We ran r2SCAN+rVV10 on the band of the antisymmetric C-H stretch of CH3 bonded to O (4 modes per cell) at the reacting site after the step O-Hf(OMe)3* → O-HfH(OMe)2* + H2C=O (earlier: Hf(OMe)4 monomer binds at O-H and loses OMe as MeOH) on hydroxylated (101) face of α-cristobalite SiO2 with 4.9 OH nm⁻² present as single silanols (1.6 nm² supercell) (remark: such values missed their lab check in r2SCAN+rVV10; the product may have lower forms) and found that its minimum harmonic wavenumber among the band's modes is 3067 1/cm and its harmonic vibrational frequency of the band's highest mode is 3099 1/cm.